Relaxed structures from a DFT study of these cases:
- tricarbonyl(trimethylenemethane)ruthenium adsorbed on a full inhibitor layer of bis(dimethylamino)dimethylsilane (bound by SiMe2(NMe2)2 + H* → SiC4H12N* + C2H7N; 2.0 per nm²) on amorphous MoO3 with 4.1 OH per nm² (a model of molybdenum's native oxide)
- the reaction O-H* + Ru(tmm)(CO)3 → O-Ru(CO)3(tmm·H)* (Ru(tmm)(CO)3 = tricarbonyl(trimethylenemethane)ruthenium) at a full inhibitor layer of bis(dimethylamino)dimethylsilane (bound by SiMe2(NMe2)2 + H* → SiC4H12N* + C2H7N; 2.0 per nm²) on amorphous MoO3 with 4.1 OH per nm² (a model of molybdenum's native oxide)
- the reaction [C4H12NSi]* + Ru(tmm)(CO)3 → [C4H12NSi]Ru(tmm)(CO)2* + CO (Ru(tmm)(CO)3 = tricarbonyl(trimethylenemethane)ruthenium) at a full inhibitor layer of bis(dimethylamino)dimethylsilane (bound by SiMe2(NMe2)2 + H* → SiC4H12N* + C2H7N; 2.0 per nm²) on amorphous MoO3 with 4.1 OH per nm² (a model of molybdenum's native oxide)
- the reaction Ru(tmm)(CO)3 → Ru(tmm)(CO)2* + CO (Ru(tmm)(CO)3 = tricarbonyl(trimethylenemethane)ruthenium) at a full inhibitor layer of bis(dimethylamino)dimethylsilane (bound by SiMe2(NMe2)2 + H* → SiC4H12N* + C2H7N; 2.0 per nm²) on amorphous MoO3 with 4.1 OH per nm² (a model of molybdenum's native oxide)
- tricarbonyl(trimethylenemethane)ruthenium adsorbed on a full inhibitor layer of bis(dimethylamino)dimethylsilane (bound by SiMe2(NMe2)2 + H* → SiC4H12N* + C2H7N; 2.0 per nm²), less one molecule per cell, on amorphous MoO3 with 4.1 OH per nm² (a model of molybdenum's native oxide)
- the reaction O-H* + Ru(tmm)(CO)3 → O-Ru(CO)3(tmm·H)* (Ru(tmm)(CO)3 = tricarbonyl(trimethylenemethane)ruthenium) at a full inhibitor layer of bis(dimethylamino)dimethylsilane (bound by SiMe2(NMe2)2 + H* → SiC4H12N* + C2H7N; 2.0 per nm²), less one molecule per cell, on amorphous MoO3 with 4.1 OH per nm² (a model of molybdenum's native oxide)
- the reaction [C4H12NSi]* + Ru(tmm)(CO)3 → [C4H12NSi]Ru(tmm)(CO)2* + CO (Ru(tmm)(CO)3 = tricarbonyl(trimethylenemethane)ruthenium) at a full inhibitor layer of bis(dimethylamino)dimethylsilane (bound by SiMe2(NMe2)2 + H* → SiC4H12N* + C2H7N; 2.0 per nm²), less one molecule per cell, on amorphous MoO3 with 4.1 OH per nm² (a model of molybdenum's native oxide)
- the reaction Ru(tmm)(CO)3 → Ru(tmm)(CO)2* + CO (Ru(tmm)(CO)3 = tricarbonyl(trimethylenemethane)ruthenium) at a full inhibitor layer of bis(dimethylamino)dimethylsilane (bound by SiMe2(NMe2)2 + H* → SiC4H12N* + C2H7N; 2.0 per nm²), less one molecule per cell, on amorphous MoO3 with 4.1 OH per nm² (a model of molybdenum's native oxide)

They can include metastable forms and reference structures, such as a clean host or a free molecule. Learned potentials proposed many of the starting structures, and made any amorphous part.

A slab (C19H45Mo24N3O78RuSi3), relaxed in r2SCAN+rVV10 with the first 43 atoms held:
173
Lattice="13 0 0 -6.5 11.2583 0 0 0 32.5" pbc="T T F"
O -2.151 4.494 6
O -0.95 9.185 7.229
O 8.567 1.091 7.396
Mo -2.117 4.834 7.626
O -1.539 6.527 7.747
O 6.435 5.624 7.984
O 9.152 5.327 8.115
O -0.499 4.087 8.322
O 10.257 3.019 8.43
O 5.813 8.746 8.506
O 2.169 2.164 8.592
O 3.189 4.625 8.637
Mo -1.074 8.255 8.609
O 0.763 7.199 8.722
Mo 8.963 1.84 8.828
O 2.924 8.847 8.979
O 7.749 3.328 9.081
Mo 7.602 5.463 9.164
O -2.623 8.65 9.317
O 4.824 2.537 9.488
Mo 2.947 3.269 9.6
O 0.022 9.267 9.84
O 9.829 0.616 9.915
O -0.38 1.605 9.937
O 7.693 7.056 9.885
Mo 1.635 8.255 9.87
Mo -0.291 3.282 9.985
O -5.095 9.765 10.029
O 7.378 1.193 10.089
Mo 6.277 8.704 10.109
O -2.503 11.09 10.23
Mo 6.331 2.698 10.397
O 1.331 3.843 10.587
O 6.424 4.612 10.554
O -1.199 6.78 10.633
O 5.244 7.024 10.683
O 5.21 9.742 10.908
Mo -3.538 9.984 10.949
O 9.081 5.018 10.977
O -1.529 3.874 11.064
O 2.178 7.141 11.236
O 3.85 4.557 11.278
O 2.118 9.838 11.312
O 3.033 2.056 11.458
Mo 9.03 0.252 11.622
O 9.076 2.444 11.701
Mo 4.899 5.766 11.888
O -2.722 8.579 11.961
O 5.983 2.445 12.06
Mo 9.657 4.038 12.289
Mo -1.518 7.226 12.256
O 7.198 8.298 12.354
O -4.079 10.905 12.355
O 10.321 0.19 12.675
O 7.542 0.51 12.849
O 0.159 7.713 12.767
O -2.151 5.743 12.938
Mo 2.748 1.704 13.141
O 0.871 2.09 13.081
O 6.101 5.101 13.07
O 3.914 6.685 13.081
Mo 1.956 7.084 13.211
O 11.067 3.103 13.523
O 4.591 0.725 13.594
O 8.56 4.389 13.594
O 3.373 3.072 13.893
O 1.513 5.611 13.894
Mo 6.295 1.177 13.981
Mo 7.146 8.389 14.088
Mo -0.544 2.291 14.289
O -1.868 8.039 14.367
O 2.198 8.247 14.45
O 5.763 9.347 14.61
O 6.571 2.863 14.652
O 7.046 6.744 14.762
O -4.37 9.053 14.803
O 2.203 0.748 14.916
O 11.969 0.73 14.924
Mo 6.729 4.757 14.895
H -2.217 10.738 14.906
H 2.863 9.498 15.046
O 6.596 0.252 15.351
O 3.334 10.296 15.442
O -0.032 3.218 15.599
O 5.283 4.961 15.706
O -2.426 10.374 15.789
Mo -2.559 8.302 15.922
O 7.943 4.779 16.234
O -3.466 6.836 16.26
Mo 4.948 10.405 16.267
Mo -4.303 11.035 16.422
H 2.825 6.85 16.53
H 1.121 5.178 16.634
O -6.034 10.676 16.634
H 5.689 2.299 17.027
O -1.156 8.145 17.028
O 4.999 9 17.192
H 3.823 3.916 17.317
O -3.747 9.297 17.369
O 11.063 0.412 17.515
C 2.543 7.224 17.521
H 2.706 8.3 17.533
H 1.116 10.102 17.48
C 0.817 5.511 17.631
O 2.556 0.868 17.654
H -0.261 5.362 17.711
N 1.166 6.91 17.83
Mo 8.707 5.652 17.853
H -4.357 8.704 17.863
C 5.691 2.152 18.116
H 5.049 1.286 18.319
O -2.722 5.216 18.305
H 3.228 6.776 18.25
Si -0.007 8.042 18.284
H 6.713 1.906 18.413
C 3.879 3.733 18.398
H 1.303 4.862 18.371
C 0.689 9.752 18.423
H -0.663 2.932 18.488
O 8.261 7.16 18.55
H 3.152 2.952 18.64
H 0.596 1.719 18.693
H -0.11 10.444 18.704
N 5.216 3.338 18.801
O 7.679 4.509 18.872
H 3.58 4.641 18.916
Si 11.319 0.825 19.149
C -0.339 2.095 19.112
H 5.296 6.503 19.143
H 9.485 2.445 19.209
H 1.458 9.793 19.197
H 6.599 9.23 19.279
H 8.857 0.819 19.483
H -5.702 10.836 19.586
H -2.94 11.165 19.649
C 9.684 1.495 19.711
Si 6.26 4.301 19.745
H -1.15 6.42 19.741
C -0.987 7.498 19.758
H -1.964 7.986 19.792
C 6.576 10.102 19.947
H 4.148 8.872 19.959
N 5.249 10.687 20.03
H -0.138 2.476 20.117
C 5.527 5.973 20.071
H -3.689 9.739 20.535
C -2.979 10.558 20.546
H 5.574 0.992 20.579
H 6.246 6.584 20.623
C 4.275 9.764 20.586
H 4.614 5.909 20.668
H -0.45 7.753 20.675
H 3.305 10.25 20.698
H 9.694 1.682 20.787
H 6.9 9.772 20.941
H 7.359 2.546 21.092
O 2.674 3.225 21.322
C 6.857 3.491 21.307
C 5.492 0.352 21.448
C -1.818 10.437 21.367
H 4.599 9.433 21.58
C 2.971 2.198 21.732
H 7.576 4.137 21.817
H 6.031 3.287 21.992
H 6.327 0.37 22.139
Ru 3.491 0.501 22.448
H -2.713 8.919 22.63
C -2.021 9.752 22.606
C -4.747 11.244 23.055
H -1.21 9.719 23.324
O -5.782 10.906 23.409
C 4.117 1.183 24.119
O 4.534 1.57 25.112

A slab (C19H45Mo24N3O78RuSi3), relaxed in r2SCAN+rVV10 with the first 43 atoms held:
173
Lattice="13 0 0 -6.5 11.2583 0 0 0 32.5" pbc="T T F"
O -2.151 4.494 6
O -0.95 9.185 7.229
O 8.567 1.091 7.396
Mo -2.117 4.834 7.626
O -1.539 6.527 7.747
O 6.435 5.624 7.984
O 9.152 5.327 8.115
O -0.499 4.087 8.322
O 10.257 3.019 8.43
O 5.813 8.746 8.506
O 2.169 2.164 8.592
O 3.189 4.625 8.637
Mo -1.074 8.255 8.609
O 0.763 7.199 8.722
Mo 8.963 1.84 8.828
O 2.924 8.847 8.979
O 7.749 3.328 9.081
Mo 7.602 5.463 9.164
O -2.623 8.65 9.317
O 4.824 2.537 9.488
Mo 2.947 3.269 9.6
O 0.022 9.267 9.84
O 9.829 0.616 9.915
O -0.38 1.605 9.937
O 7.693 7.056 9.885
Mo 1.635 8.255 9.87
Mo -0.291 3.282 9.985
O -5.095 9.765 10.029
O 7.378 1.193 10.089
Mo 6.277 8.704 10.109
O -2.503 11.09 10.23
Mo 6.331 2.698 10.397
O 1.331 3.843 10.587
O 6.424 4.612 10.554
O -1.199 6.78 10.633
O 5.244 7.024 10.683
O 5.21 9.742 10.908
Mo -3.538 9.984 10.949
O 9.081 5.018 10.977
O -1.529 3.874 11.064
O 2.178 7.141 11.236
O 3.85 4.557 11.278
O 2.118 9.838 11.312
O 3.025 2.055 11.466
Mo 9.023 0.256 11.622
O 9.058 2.449 11.703
Mo 4.896 5.768 11.882
O -2.696 8.597 11.974
O 5.979 2.445 12.06
Mo 9.651 4.04 12.294
Mo -1.512 7.226 12.259
O 7.287 8.278 12.302
O -4.076 10.897 12.361
O 10.325 0.21 12.663
O 0.161 7.711 12.776
O 7.536 0.511 12.861
O -2.151 5.746 12.94
O 6.127 5.113 13.037
Mo 2.711 1.692 13.141
O 0.826 2.016 13.054
O 3.919 6.679 13.083
Mo 1.958 7.063 13.21
O 11.049 3.087 13.514
O 4.579 0.76 13.626
O 8.562 4.402 13.603
O 3.293 3.071 13.91
O 1.507 5.583 13.868
Mo 6.294 1.192 13.995
Mo 7.187 8.411 14.032
Mo -0.551 2.306 14.295
O -1.859 8.021 14.422
O 5.836 9.461 14.445
O 2.202 8.205 14.468
O 6.586 2.88 14.651
O 6.975 6.791 14.737
O -4.333 9.027 14.799
O 2.141 0.732 14.919
Mo 6.695 4.783 14.865
H 2.904 9.525 14.949
H -2.247 10.795 14.943
O 11.943 0.839 15.108
O 3.402 10.334 15.267
O 6.599 0.275 15.372
O 0.033 3.349 15.485
O 5.225 4.961 15.629
O -2.459 10.424 15.823
H 9.357 1.513 15.918
Mo -2.563 8.337 15.963
O 7.885 4.873 16.235
Mo 4.966 10.24 16.212
H 9.996 3.112 16.303
O -3.465 6.887 16.365
Mo -4.356 11.039 16.437
O -6.074 10.543 16.629
C 9.487 2.239 16.723
H 0.607 6.042 16.67
H 4.889 2.413 16.772
H 3.142 3.994 16.891
H 1.964 8.181 16.866
O 4.911 8.693 16.853
H 8.498 2.568 17.047
O -1.157 8.261 17.089
H 1.342 9.821 17.059
H -0.834 5.24 17.318
O -3.768 9.335 17.392
O 10.971 0.016 17.628
C 0.18 5.582 17.565
C 1.535 8.883 17.584
O 2.4 0.91 17.652
H -0.374 2.562 17.729
C 5.162 2.541 17.827
H 0.776 4.699 17.799
H -4.452 8.734 17.793
H 6.25 2.482 17.903
Mo 8.355 5.843 17.882
C 3.305 4.1 17.97
Si 10.454 1.545 18.157
H 3.041 5.12 18.249
H 7.85 0.615 18.341
N 4.69 3.826 18.3
O 7.804 7.42 18.306
Si 0.002 8.17 18.324
H 4.723 1.696 18.376
H 2.288 9.062 18.357
H 2.618 3.408 18.477
C -0.994 2.426 18.618
O 9.826 5.475 18.629
H 4.755 6.924 18.628
N 0.181 6.515 18.684
O 7.15 4.812 18.823
H -1.213 3.413 19.027
H -0.412 1.857 19.346
H 6.757 9.372 19.267
C 8.142 0.712 19.389
Si 5.589 4.735 19.436
H -0.923 10.149 19.431
N 9.433 1.356 19.512
C 4.895 6.445 19.599
C -0.703 9.126 19.748
H -3.86 9.949 19.75
H 1.649 10.963 19.826
H 7.366 1.291 19.905
H -1.206 5.517 19.95
C -0.183 5.911 19.952
H 3.933 6.432 20.119
H -1.635 8.673 20.094
C 6.48 10.012 20.095
H 0.502 5.082 20.173
H 5.576 7.072 20.182
H 5.421 10.223 20.196
H -0.014 9.178 20.594
C -4.212 10.552 20.578
C -5.581 10.962 20.602
H -0.098 6.637 20.761
C 9.85 1.511 20.889
H 10.794 2.051 20.948
H 6.179 2.888 20.972
C 5.798 3.905 21.087
H -3.473 11.187 21.051
O 8.379 6.611 21.318
H 9.97 0.542 21.398
H 9.1 2.084 21.449
H 4.841 3.844 21.611
C 8.034 7.673 21.576
H 6.499 4.454 21.72
C 0.515 0.369 21.804
H 12.468 0.605 21.944
Ru 7.48 9.446 22.028
H 1.222 1.021 22.302
C 5.876 8.951 22.942
O 4.885 8.679 23.447
C -4.392 9.624 23.561
O -3.706 9.773 24.465

A slab (C19H45Mo24N3O78RuSi3), relaxed in r2SCAN+rVV10 with the first 43 atoms held:
173
Lattice="13 0 0 -6.5 11.2583 0 0 0 32.5" pbc="T T F"
O -2.151 4.494 6
O -0.95 9.185 7.229
O 8.567 1.091 7.396
Mo -2.117 4.834 7.626
O -1.539 6.527 7.747
O 6.435 5.624 7.984
O 9.152 5.327 8.115
O -0.499 4.087 8.322
O 10.257 3.019 8.43
O 5.813 8.746 8.506
O 2.169 2.164 8.592
O 3.189 4.625 8.637
Mo -1.074 8.255 8.609
O 0.763 7.199 8.722
Mo 8.963 1.84 8.828
O 2.924 8.847 8.979
O 7.749 3.328 9.081
Mo 7.602 5.463 9.164
O -2.623 8.65 9.317
O 4.824 2.537 9.488
Mo 2.947 3.269 9.6
O 0.022 9.267 9.84
O 9.829 0.616 9.915
O -0.38 1.605 9.937
O 7.693 7.056 9.885
Mo 1.635 8.255 9.87
Mo -0.291 3.282 9.985
O -5.095 9.765 10.029
O 7.378 1.193 10.089
Mo 6.277 8.704 10.109
O -2.503 11.09 10.23
Mo 6.331 2.698 10.397
O 1.331 3.843 10.587
O 6.424 4.612 10.554
O -1.199 6.78 10.633
O 5.244 7.024 10.683
O 5.21 9.742 10.908
Mo -3.538 9.984 10.949
O 9.081 5.018 10.977
O -1.529 3.874 11.064
O 2.178 7.141 11.236
O 3.85 4.557 11.278
O 2.118 9.838 11.312
O 3.02 2.055 11.461
Mo 9.022 0.256 11.622
O 9.061 2.45 11.698
Mo 4.899 5.766 11.883
O -2.697 8.598 11.973
O 5.978 2.447 12.059
Mo 9.652 4.039 12.291
Mo -1.511 7.227 12.258
O 7.282 8.279 12.303
O -4.079 10.897 12.359
O 10.324 0.211 12.664
O 0.162 7.711 12.775
O 7.531 0.514 12.851
O -2.154 5.749 12.941
O 0.813 2.005 13.043
O 6.115 5.101 13.049
Mo 2.702 1.695 13.136
O 3.92 6.68 13.082
Mo 1.962 7.068 13.21
O 11.043 3.088 13.52
O 4.567 0.771 13.622
O 8.557 4.398 13.598
O 3.272 3.078 13.904
O 1.509 5.591 13.875
Mo 6.287 1.188 13.988
Mo 7.182 8.409 14.034
Mo -0.556 2.299 14.292
O -1.855 8.041 14.419
O 5.826 9.451 14.448
O 2.205 8.217 14.462
O 6.592 2.866 14.658
O 6.987 6.783 14.737
O -4.341 9.039 14.795
O 2.127 0.738 14.913
Mo 6.719 4.775 14.871
H -2.256 10.812 14.942
H 2.9 9.539 14.953
O 11.926 0.845 15.122
O 3.395 10.348 15.275
O 6.584 0.246 15.35
O 0.042 3.345 15.473
O 5.264 4.951 15.666
O -2.469 10.44 15.821
Mo -2.562 8.355 15.958
H 9.699 2.506 16.129
O 7.931 4.863 16.222
Mo 4.956 10.242 16.224
O -3.468 6.906 16.35
Mo -4.37 11.045 16.431
H 8.627 1.169 16.525
H 0.635 6.051 16.644
O -6.087 10.541 16.625
H 3.248 3.829 16.84
H 1.948 8.21 16.841
O 4.896 8.686 16.844
H 5.053 2.249 16.912
C 9.174 2.014 16.952
O -1.163 8.271 17.094
H 1.324 9.843 17.07
H -0.817 5.255 17.273
H 8.446 2.718 17.357
O -3.777 9.346 17.388
C 0.198 5.585 17.531
O 2.378 0.917 17.646
H -0.638 2.671 17.642
C 1.527 8.897 17.577
O 4.462 11.25 17.657
H 0.786 4.695 17.76
H -4.473 8.746 17.771
C 3.355 4.018 17.915
Mo 8.343 5.879 17.862
C 5.183 2.416 17.99
H 3.108 5.064 18.095
H 6.247 2.316 18.216
O 7.738 7.449 18.239
Si 10.349 1.449 18.274
Si 0.004 8.164 18.32
H 2.287 9.063 18.344
H 2.621 3.387 18.434
N 4.708 3.735 18.351
H 4.636 1.616 18.507
C -1.161 2.49 18.584
H 4.73 6.87 18.586
H 7.832 0.351 18.73
O -3.194 5.577 18.655
N 0.2 6.506 18.66
O 7.149 4.834 18.797
H -1.436 3.458 19.006
H -0.46 1.991 19.258
H 6.819 9.516 19.27
Si 5.599 4.71 19.434
H -0.915 10.123 19.471
C 4.856 6.402 19.565
C 8.23 0.461 19.74
N 9.495 1.166 19.725
H -3.765 9.946 19.72
C -0.698 9.092 19.764
H -1.195 5.516 19.924
C -0.165 5.889 19.921
H 0.505 5.043 20.12
H 3.879 6.365 20.055
H -1.631 8.633 20.099
C 6.591 10.177 20.096
H 5.503 7.052 20.159
H 5.548 10.454 20.205
H 1.832 10.715 20.172
H 7.488 1.003 20.341
C -4.067 10.573 20.548
H -0.01 9.122 20.612
C -5.406 11.071 20.584
H -0.057 6.599 20.741
H 10.939 1.971 21.013
H 6.302 2.909 20.965
H -3.283 11.162 21.009
C 10.028 1.376 21.054
C 5.873 3.907 21.087
O 8.267 6.677 21.301
H 10.252 0.428 21.566
H 4.928 3.799 21.626
C 8 7.758 21.568
H 9.302 1.918 21.673
H 6.558 4.489 21.707
C 0.751 0.513 21.785
H -0.276 0.817 21.939
Ru -5.426 9.565 22.021
H 1.507 1.119 22.268
C 5.952 9.186 22.959
O 4.952 8.989 23.482
C -4.263 9.673 23.536
O -3.552 9.776 24.426

A slab (C12H39Mo24N3O75Si3), relaxed in r2SCAN+rVV10 with the first 43 atoms held:
156
Lattice="13 0 0 -6.5 11.2583 0 0 0 30" pbc="T T F"
O -2.151 4.494 6
O -0.95 9.185 7.229
O 8.567 1.091 7.396
Mo -2.117 4.834 7.626
O -1.539 6.527 7.747
O 6.435 5.624 7.984
O 9.152 5.327 8.115
O -0.499 4.087 8.322
O 10.257 3.019 8.43
O 5.813 8.746 8.506
O 2.169 2.164 8.592
O 3.189 4.625 8.637
Mo -1.074 8.255 8.609
O 0.763 7.199 8.722
Mo 8.963 1.84 8.828
O 2.924 8.847 8.979
O 7.749 3.328 9.081
Mo 7.602 5.463 9.164
O -2.623 8.65 9.317
O 4.824 2.537 9.488
Mo 2.947 3.269 9.6
O 0.022 9.267 9.84
O 9.829 0.616 9.915
O -0.38 1.605 9.937
O 7.693 7.056 9.885
Mo 1.635 8.255 9.87
Mo -0.291 3.282 9.985
O -5.095 9.765 10.029
O 7.378 1.193 10.089
Mo 6.277 8.704 10.109
O -2.503 11.09 10.23
Mo 6.331 2.698 10.397
O 1.331 3.843 10.587
O 6.424 4.612 10.554
O -1.199 6.78 10.633
O 5.244 7.024 10.683
O 5.21 9.742 10.908
Mo -3.538 9.984 10.949
O 9.081 5.018 10.977
O -1.529 3.874 11.064
O 2.178 7.141 11.236
O 3.85 4.557 11.278
O 2.118 9.838 11.312
O 3.024 2.055 11.468
Mo 9.022 0.257 11.622
O 9.057 2.449 11.703
Mo 4.897 5.767 11.882
O -2.692 8.601 11.977
O 5.979 2.445 12.059
Mo 9.651 4.04 12.293
Mo -1.512 7.225 12.258
O 7.3 8.28 12.296
O -4.077 10.897 12.36
O 10.327 0.211 12.659
O 0.158 7.709 12.781
O 7.536 0.51 12.862
O -2.152 5.744 12.939
O 6.128 5.114 13.034
Mo 2.711 1.692 13.143
O 0.825 2.017 13.055
O 3.919 6.679 13.084
Mo 1.96 7.063 13.21
O 11.05 3.088 13.514
O 4.579 0.76 13.627
O 8.565 4.404 13.604
O 3.292 3.07 13.913
O 1.507 5.584 13.871
Mo 6.293 1.192 13.995
Mo 7.19 8.414 14.025
Mo -0.553 2.303 14.295
O -1.874 8.013 14.436
O 5.834 9.466 14.425
O 2.199 8.209 14.465
O 6.589 2.88 14.649
O 6.973 6.796 14.729
O -4.336 9.029 14.805
O 2.139 0.73 14.92
Mo 6.698 4.784 14.866
H 2.89 9.542 14.939
H -2.254 10.793 14.949
O 11.938 0.835 15.102
O 3.392 10.351 15.25
O 6.599 0.276 15.373
O 0.028 3.342 15.492
O 5.225 4.967 15.623
O -2.465 10.426 15.83
H 9.367 1.589 15.984
Mo -2.574 8.341 15.974
O 7.88 4.885 16.236
Mo 4.957 10.23 16.192
H 10.085 3.149 16.39
O -3.477 6.893 16.394
Mo -4.368 11.039 16.441
H 0.549 6.033 16.648
O 6.917 10.533 16.619
H 4.887 2.361 16.724
C 9.547 2.29 16.802
H 3.14 3.931 16.792
H 1.955 8.185 16.843
O 4.888 8.673 16.804
O -1.161 8.267 17.092
H 1.351 9.827 17.076
H 8.581 2.654 17.156
H -0.868 5.22 17.336
O -3.772 9.348 17.405
C 0.149 5.572 17.555
C 1.538 8.875 17.579
O 4.477 11.251 17.622
O 2.371 0.916 17.654
H -0.308 2.512 17.758
C 5.153 2.508 17.778
H 0.76 4.696 17.775
H -4.454 8.773 17.839
H 6.241 2.458 17.86
C 3.291 4.069 17.869
Mo 8.34 5.864 17.895
H 3.031 5.1 18.112
Si 10.511 1.519 18.197
N 4.67 3.798 18.225
H 4.718 1.67 18.338
O 7.78 7.428 18.333
Si 0.004 8.166 18.319
H 7.869 0.713 18.374
H 2.593 3.398 18.388
H 2.297 9.03 18.351
H 4.714 6.902 18.539
C -0.901 2.337 18.658
O 9.791 5.499 18.685
N 0.169 6.507 18.672
O 7.117 4.815 18.802
H -1.078 3.303 19.134
H -0.308 1.711 19.329
C 8.182 0.734 19.419
Si 5.542 4.72 19.37
H -0.869 10.157 19.437
C 4.83 6.424 19.514
N 9.5 1.317 19.558
C -0.683 9.126 19.748
H 1.656 10.96 19.792
H -1.191 5.483 19.939
C -0.178 5.901 19.942
H 7.439 1.31 19.985
H 3.854 6.405 20.006
H 5.494 7.054 20.112
H -1.632 8.701 20.081
H 0.526 5.089 20.167
H 0.001 9.152 20.598
H -0.111 6.633 20.747
C 9.97 1.31 20.927
H 6.123 2.886 20.924
H 10.941 1.795 21.005
C 5.719 3.895 21.028
H 10.06 0.29 21.328
H 4.747 3.812 21.521
H 9.268 1.856 21.569
H 6.387 4.456 21.686

A slab (C12H39Mo24N3O75Si3), relaxed in r2SCAN+rVV10 with the first 43 atoms held:
156
Lattice="13 0 0 -6.5 11.2583 0 0 0 30" pbc="T T F"
O -2.151 4.494 6
O -0.95 9.185 7.229
O 8.567 1.091 7.396
Mo -2.117 4.834 7.626
O -1.539 6.527 7.747
O 6.435 5.624 7.984
O 9.152 5.327 8.115
O -0.499 4.087 8.322
O 10.257 3.019 8.43
O 5.813 8.746 8.506
O 2.169 2.164 8.592
O 3.189 4.625 8.637
Mo -1.074 8.255 8.609
O 0.763 7.199 8.722
Mo 8.963 1.84 8.828
O 2.924 8.847 8.979
O 7.749 3.328 9.081
Mo 7.602 5.463 9.164
O -2.623 8.65 9.317
O 4.824 2.537 9.488
Mo 2.947 3.269 9.6
O 0.022 9.267 9.84
O 9.829 0.616 9.915
O -0.38 1.605 9.937
O 7.693 7.056 9.885
Mo 1.635 8.255 9.87
Mo -0.291 3.282 9.985
O -5.095 9.765 10.029
O 7.378 1.193 10.089
Mo 6.277 8.704 10.109
O -2.503 11.09 10.23
Mo 6.331 2.698 10.397
O 1.331 3.843 10.587
O 6.424 4.612 10.554
O -1.199 6.78 10.633
O 5.244 7.024 10.683
O 5.21 9.742 10.908
Mo -3.538 9.984 10.949
O 9.081 5.018 10.977
O -1.529 3.874 11.064
O 2.178 7.141 11.236
O 3.85 4.557 11.278
O 2.118 9.838 11.312
O 3.033 2.058 11.461
Mo 9.031 0.252 11.62
O 9.075 2.443 11.701
Mo 4.902 5.763 11.888
O -2.721 8.581 11.96
O 5.978 2.443 12.058
Mo 9.656 4.038 12.289
Mo -1.517 7.226 12.256
O 7.187 8.286 12.361
O -4.081 10.905 12.354
O 10.321 0.191 12.675
O 7.534 0.507 12.836
O 0.158 7.71 12.774
O -2.153 5.745 12.937
Mo 2.74 1.704 13.142
O 0.867 2.099 13.077
O 6.098 5.092 13.074
O 3.917 6.686 13.079
Mo 1.961 7.084 13.212
O 11.067 3.111 13.525
O 4.579 0.721 13.595
O 8.552 4.384 13.588
O 3.37 3.067 13.9
O 1.518 5.611 13.893
Mo 6.289 1.163 13.974
Mo 7.132 8.377 14.095
Mo -0.539 2.311 14.295
O -1.886 8.042 14.369
O 2.203 8.247 14.453
O 5.75 9.338 14.616
O 6.573 2.844 14.652
O 7.034 6.732 14.769
O -4.383 9.045 14.806
O 2.177 0.751 14.922
O 11.973 0.754 14.934
Mo 6.722 4.738 14.898
H -2.244 10.757 14.918
H 2.864 9.527 15.003
O 6.595 0.217 15.328
O 3.328 10.329 15.396
O -0.022 3.254 15.595
O 5.276 4.943 15.703
O -2.455 10.39 15.799
Mo -2.582 8.312 15.92
O 7.949 4.769 16.233
O -3.466 6.841 16.286
Mo 4.926 10.405 16.262
Mo -4.333 11.04 16.43
O -6.065 10.656 16.642
H 2.372 6.418 16.693
H 5.273 2.044 16.852
O -1.168 8.199 17.023
H 3.531 3.633 17.097
H 2.444 8.111 17.193
O 4.91 9.001 17.186
H 1.174 10.058 17.222
O -3.777 9.298 17.373
O 11.024 0.423 17.495
H 0.717 4.952 17.623
C 2.293 7.095 17.552
O 2.506 0.874 17.662
H -4.418 8.711 17.835
C 5.548 2.13 17.909
Mo 8.628 5.68 17.861
H 6.631 1.994 17.983
C 3.761 3.747 18.163
H 3.115 6.866 18.241
N 1.008 6.959 18.213
C 0.767 9.871 18.218
Si -0.095 8.237 18.344
H 5.048 1.305 18.436
H -0.78 3.02 18.378
N 5.153 3.429 18.415
H 3.557 4.779 18.436
O -2.806 5.366 18.428
H 0.068 10.68 18.437
C 0.659 5.582 18.52
O 8.051 7.183 18.457
H 0.523 1.853 18.569
H 3.079 3.092 18.719
O 7.624 4.497 18.867
H -0.357 5.516 18.907
H 1.586 9.913 18.94
C -0.41 2.208 19.009
Si 11.29 0.898 19.107
H 5.253 6.511 19.077
H 9.426 2.483 19.156
H 1.34 5.162 19.271
H 8.829 0.848 19.428
H 6.684 9.368 19.363
Si 6.12 4.244 19.562
H -5.678 11.012 19.568
C 9.641 1.538 19.663
H -1.758 7.149 19.817
C -1.208 8.092 19.817
H -1.942 8.902 19.8
H -0.193 2.615 19.999
C 5.4 5.904 19.974
H 4.267 8.943 19.971
C 6.631 10.276 19.979
N 5.279 10.808 20.032
H 4.442 5.817 20.492
H 6.085 6.45 20.626
C 4.334 9.852 20.583
H 9.633 1.73 20.738
H -0.64 8.162 20.747
H 3.339 10.292 20.657
H 6.894 2.245 20.779
H 6.975 10.015 20.988
C 6.491 3.219 21.068
H 5.582 3.045 21.649
H 4.643 9.554 21.592
H 7.224 3.703 21.717
